At the DFT-r2SCAN level, MnSi4P4 (P1) shows a volume of 16.4 Å3/atom.
According to DFT-r2SCAN, Ag6Au2In (C2/c) has a volume of 18.0 Å3/atom.
At the DFT-r2SCAN level, Ti₈Al₄CO₃ (P3̄m1, #164) shows a mean ε2 over 800–2500 nm (interband only, no Drude term) of 33.
According to DFT-HSE06, pyrite-type MgTe₂ has a calculated lowest direct bandgap of 1.84 eV, a calculated band gap including spin-orbit coupling of 1.73 eV and a calculated minimum direct band gap with spin-orbit coupling of 1.73 eV.